{"formula": "a single Rh adatom on α-cristobalite SiO2(101) with 4.9 Si-CH3 per nm²", "case": "unreacted with the surface", "xc": "rev-vdW-DF2", "remark": "the same calculation in r2SCAN+rVV10 missed its lab check; an atom lies within the surface", "binding energy against the free atom (positive if bound) [eV]": 1.71}